First-principles data

compound; system; theory; remark; result
surface reaction Me-amd(ads) + N2H4(ads) → HMe-amd(ads) + NH2NH(ads) on Ru(0001); HMe-amd: N,N'-dimethylacetamidine, Me-amd: N,N'-dimethylacetamidinate; harmonic transition-state theory on r²SCAN+rVV10//rev-vdW-DF2; the same calculation in rev-vdW-DF2 missed its lab check on barriers; "log10 of the forward rate constant in s⁻¹ (200 °C, per site at unit coverages) 6.7; log10 of the forward rate constant in s⁻¹ (300 °C, per site at unit coverages) 7.5; log10 of the forward rate constant in s⁻¹ (400 °C, per site at unit coverages) 8.1; log10 of the backward rate constant in s⁻¹ (300 °C, per site at unit coverages) 5.8"
SiCl(CH3)3(ads) → Si(CH3)3(ads) + Cl(ads) on the Mo(110) surface; -; harmonic transition-state theory on RPBE//rev-vdW-DF2; the reactant is unbound in this method, so this means little; "log10 of the forward rate constant in s⁻¹ (200 °C) 5.7; log10 of the forward rate constant in s⁻¹ (300 °C) 6.8; log10 of the forward rate constant in s⁻¹ (400 °C) 7.6"